Simulation summary

## monoclinic HfO2 in P21/c, interstitial N, charge +2, spin 1/2, about C1 symmetry, nucleus: Hf with 7 O at 2.02 to 2.24 Å and 1 N at 2.59 Å, 2.59 Å from the atom with the most spin
HSE06 results
remark: the isotropic part lacks core polarization
¹⁷⁷Hf HFC principal value Aii (lowest in magnitude): 10.1 MHz
intermediate-magnitude principal value of the ¹⁷⁷Hf hyperfine tensor: 10.9 MHz
principal component of A(¹⁷⁷Hf) with the largest absolute value: 13.0 MHz